{"compound": "TiK2H6", "space_group": "P-62m", "system": "element: K", "method": "DFT-r2SCAN", "main component Vzz of the potassium EFG tensor [10²¹ V/m²]": 3.39, "EFG asymmetry parameter η at K": 0.00, "³⁹K QCC [MHz]": 4.95, "NQR transition frequency of potassium-39 [MHz]": 2.47}